Calculated properties

SiI₄ adsorbed on silanol-terminated α-cristobalite SiO₂(101), 4.9 single (non-geminal) silanols per nm², coverage 0.61 × 10¹⁴ cm⁻², molecular state by ωB97M-V//r2SCAN+rVV10 (remark: the same calculation in r2SCAN+rVV10 missed its lab check) -> E_slab+ads − E_slab − E_ads,free -0.69 eV